Simulation summary

gaseous SeCl4, name: selenium tetrachloride | binary-encounter-Bethe (BEB) theory on Hartree-Fock orbitals with an ωB97M-V threshold (remark: not checked against measurements) | peak total electron-impact ionization cross section: 15.5 Å² | electron energy at the peak of the ionization cross section: 70 eV
InGaZnO4 (amorphous), O atom (of those within 4 Å) whose 1s level changes most at an O vacancy (charge +2) | r²SCAN ΔSCF (remark: not checked against measurements; a learned potential made the glass; without the cell's charged background, about 0.2 eV higher per unit of positive charge; some sites include a lasting rearrangement of the glass) | core-level O 1s binding-energy shift (relative to its element's mean in the defect-free film, mean over the 6 sites where it's bonded to 3 In and 1 Ga): 0.21 eV | core-level O 1s binding-energy shift (relative to its element's mean in the defect-free film, mean over the 4 sites where it's bonded to 3 In and 1 Zn): 0.21 eV | core-level O 1s binding-energy shift (relative to its element's mean in the defect-free film, mean over the 6 sites where it's bonded to 1 In and 2 Ga): 0.54 eV | core-level O 1s binding-energy shift (relative to its element's mean in the defect-free film, mean over the 6 sites where it's bonded to 1 In, 1 Ga and 1 Zn): 0.32 eV | core-level O 1s binding-energy shift (relative to its element's mean in the defect-free film, mean over the 9 sites where it's bonded to 1 In, 1 Ga and 2 Zn): 0.63 eV | core-level O 1s binding-energy shift (relative to its element's mean in the defect-free film, mean over the 3 sites where it's bonded to 1 In and 2 Zn): -0.11 eV